crystal & space group & method & V/N [Å³ per atom] \\
\hline
LaRu2P2 & P21/m & DFT (r2SCAN) & 19.2 \\
Na$_{2}$Zr$_{10}$Bi$_{2}$N$_{5}$ & I$\bar{4}$m2 & DFT (r2SCAN) & 19.3 \\
ScTa3N6 & P1 & DFT (r2SCAN) & 13.1 \\
Hf$_{5}$NbC$_{5}$ & C2/m & DFT (r2SCAN) & 13.3 \\
Ba$_{5}$Ge$_{5}$N$_{2}$ & Imm2 & r²SCAN+rVV10 & 26.1 \\
Sr$_{16}$Co$_{7}$PdMo$_{8}$O$_{48}$ & P$\bar{1}$ & r²SCAN+U & 12.5 \\
In$_{3}$SbS$_{6}$ & P2$_{1}$/m & HSEsol & 22.9 \\
RbBaTa$_{2}$Nb$_{3}$O$_{9}$ & P4mm & DFT (r2SCAN) & 13.2 \\